Simulation summary

Calculations on Zn4(C2O4)(PO4)2·2H2O (P21/c, no. 14) with r2SCAN+rVV10 yield a ⟨V_Bader⟩(Zn) of 9.3 Å3, a ⟨V_Bader⟩(H) of 1.6 Å3, a ⟨V_Bader⟩(C) of 4.2 Å3, a ⟨V_Bader⟩(P) of 2.8 Å3 and a ⟨V_Bader⟩(O) of 14.3 Å3.